Computed values

r2SCAN+D3(BJ) gives VPd6In in P4/mmm (at 2.5 GPa) a density of states within about 0.2 eV of the Fermi level of 0.594 states/eV per atom, a spin polarisation near the Fermi level of 39.84 % and a largest spin moment on one atom of 1.420 μB.
mBJ predicts that Sr2Sc2O5 in P4/mmm (-1% axial strain in the [100] direction) (remark: doubtful) has a hole mass (harmonic mean over directions) of 1.367 m_e.
r2SCAN+rVV10 gives O1-NiO2 in P-3m1 (+1.6% strain along [1-100], no Poisson relaxation) (remark: doubtful) a hole mass (harmonic mean over directions) of 3.194 m_e.
vdW-DF-C09 predicts that FeMoSe4Cl in P4/nmm (remark: doubtful: it includes the strain energy of another functional's geometry) has an energy of formation of -0.05 eV per atom.
DFT (PBEsol) predicts that IrCo4Pt2 in R3m has an energy of formation of 0.06 eV per atom.
r2SCAN meta-GGA predicts that InSc2AlO5 in P3m1 has a calculated band gap of 0.00 eV.
mBEEF predicts that SnSb in R3m has a density of states within about 0.2 eV of the Fermi level of 0.096 states/eV per atom.
DFT (PBEsol) gives Pb3Cd2S5 in I4/mmm (+1.5% biaxial strain parallel to (100), zero out-of-plane strain) a hole mass (harmonic mean over directions) of 0.236 m_e, an energy relative to the unstrained cell of 4.801 meV/atom and a mean in-plane stress, positive in tension of 2.104 GPa.